Simulation summary

Crystal	Method	Bulk modulus [GPa]
ilmenite nickel titanate	r2SCAN meta-GGA	203